Calculated properties

* (001)-oriented SrGeSe<sub>3</sub> surface (C2/m, No. 12), 9.4 Å slab: HSE06 (remark: doubtful: it includes the strain energy of another functional's geometry) γ<sub>surf</sub> 0.1 J m-2
* Au3In (Pmmn), (001) surface, 5.1 Å film: r2SCAN+SOC (remark: doubtful: it includes the strain energy of another functional's geometry) γ<sub>surf</sub> 0.6 J m-2
* (010)-oriented Mg<sub>3</sub>PtPd surface (Cmcm, No. 63), 15.9 Å slab: optPBE-vdW (remark: doubtful: it includes the strain energy of another functional's geometry) γ<sub>surf</sub> 0.7 J m-2
* (001)-oriented indium phosphide surface (P4<sub>2</sub>/mnm, No. 136), 6.2 Å slab: HSE06 γ<sub>surf</sub> 0.7 J m-2 [experiment: InP (F-43m): surface energy = 0.86 J/m² (single crystal, (110) face, indentation bend fracture)]
* RbLiPdF6 (P312), (11-20) surface, 5.2 Å film: r2SCAN γ<sub>surf</sub> 0.8 J m-2
* (010)-oriented Mo<sub>3</sub>Ag surface (Cmmm, No. 65), 8.7 Å slab: PBEsol γ<sub>surf</sub> 2.3 J m-2
* LiAuS2 (C2/m), (100) surface, 13.4 Å film: LDA (remark: doubtful: it includes the strain energy of another functional's geometry) γ<sub>surf</sub> 0.3 J m-2
* (10-11)-oriented YAlSi<sub>2</sub> surface (P-3m1, No. 164), 10.1 Å slab: r2SCAN γ<sub>surf</sub> 1.4 J m-2
* BiNbO4 (C2/c), (010) surface, 11.2 Å film: LDA (remark: doubtful: it includes the strain energy of another functional's geometry) γ<sub>surf</sub> 1.2 J m-2
* Co2SnGe (P21/c), (001) surface, 8.1 Å film: HSE06 (remark: doubtful: it includes the strain energy of another functional's geometry) γ<sub>surf</sub> 2.1 J m-2
* (110)-oriented Ir<sub>2</sub>PtNiAl<sub>4</sub> surface (P4mm, No. 99), 4.2 Å slab: MACE-MPA-0 (machine-learned potential) γ<sub>surf</sub> 1.7 J m-2
* (100)-oriented Cs<sub>2</sub>SnBr<sub>4</sub>I<sub>2</sub> surface (I4/mmm, No. 139), 11.9 Å slab: PET-OMat-S+D3(BJ) (machine-learned potential) γ<sub>surf</sub> 0.2 J m-2
* (010)-oriented MgZr<sub>3</sub>Pt<sub>2</sub>PdIn<sub>2</sub> surface (Amm2, No. 38), 6.5 Å slab: PBEsol γ<sub>surf</sub> 1.8 J m-2
* (001)-oriented Y<sub>4</sub>CTe<sub>2</sub> surface (C2/m, No. 12), 14.6 Å slab: r2SCAN γ<sub>surf</sub> 0.5 J m-2
* (010)-oriented HfZr<sub>2</sub>N surface (Immm, No. 71), 8.8 Å slab: r2SCAN γ<sub>surf</sub> 1.8 J m-2
* (110)-oriented Sn<sub>3</sub>AsTe<sub>2</sub> surface (I4/mmm, No. 139), 6.1 Å slab: PBEsol γ<sub>surf</sub> 0.2 J m-2